Calculations on TiTe3 (Cmcm) with r²SCAN+rVV10 yield an average Bader volume of Ti of 11.2 Å3 and an average Bader volume of Te of 33.1 Å3.

With r²SCAN+U, we obtain for SrCo(SeO$_4$)$_2$ (R$\bar{3}$) an average Bader volume of Sr of 17.6 Å3, an average Bader volume of Co of 9.1 Å3, an average Bader volume of Se of 8.1 Å3 and an average Bader volume of O of 13.9 Å3.

With r²SCAN+U, we obtain for Ca(VO)$_2$(PO$_4$)$_2$ (Fdd2) an average Bader volume of Ca of 12.2 Å3, an average Bader volume of V of 7.2 Å3, an average Bader volume of P of 2.7 Å3 and an average Bader volume of O of 13.4 Å3.

With r²SCAN+U, we obtain for CrMoO3 (R-3) an average Bader volume of Cr of 7.7 Å3, an average Bader volume of Mo of 11.9 Å3 and an average Bader volume of O of 11.4 Å3.